{"formula": "unsupported 6-cation-layer ZrO2 (100) slab cleaved from the centrosymmetric orthorhombic Pbcn phase", "case": "indexed on a 5.0 × 5.6 × 5.2 Å cell, with 1 × (O replaced by 2 F) on each face per 29 Å² cell", "xc": "r2SCAN+rVV10", "remark": "not checked against measurements; the Pbcn crystal isn't quite a minimum", "in-plane polar displacement of cations relative to anions at the film centre (magnitude) [Å]": 0.156, "out-of-plane polar displacement of cations relative to anions at the film centre (magnitude) [Å]": 0.000}
{"formula": "isolated slab with 8 metal-atom layers built from bulk P42/nmc Hf0.5Zr0.5O2 in the (112) orientation", "case": "indexed on a 3.6 × 3.6 × 5.2 Å cell, Hf and Zr in alternate planes, with 2 H2O taken up on each face per 37 Å² cell", "xc": "r2SCAN+rVV10", "remark": "not checked against measurements; it may have no barrier to the lower form; only metastable", "in-plane polar displacement of cations relative to anions at the film centre (magnitude) [Å]": 0.052, "out-of-plane polar displacement of cations relative to anions at the film centre (magnitude) [Å]": 0.002}